First-principles data

Li2O (Fm-3m), +3.6% biaxial strain in the (110) plane, other dimensions held; PBE+D3; calculated lowest direct band-gap energy E_dir: 4.701 eV
CaBe₂As₂ (P3̄m1, no. 164), -2% uniaxial strain parallel to [0001]; DFT (r2SCAN); strain energy per atom: 3.276 meV/atom; uniaxial stress (tension positive): -2.921 GPa
antimony sulfobromide (Pnma, no. 62), (100) plane strained biaxially by +2.4%; DFT (LDA) (remark: doubtful); harmonic average of the effective mass of holes over crystal directions: 0.776 m_0
LaY2TiO6 (P3m1); MACE-MPA-0 (machine-learned potential); formation energy from the elements: -3.33 eV per atom
Zn₂SeTe (P3m1, no. 156); PBE0; calculated lowest direct band-gap energy E_dir: 2.068 eV [expt.: ZnSe0.5Te0.5 (alloy, F-43m): band gap 2.3 eV]
La₂AlTaO₇ (Cmmm, no. 65); hybrid DFT (HSE06); calculated E_gap: 1.95 eV
BiSb₃Se₆ (R3m, no. 160); DFT (LDA); formation energy from the elements: -0.25 eV per atom
MoIrGe₂ (P2₁, no. 4); PET-OMAD-S (machine-learned potential); lowest ω_opt(Γ) (< 0 if imaginary): 84.31 cm⁻¹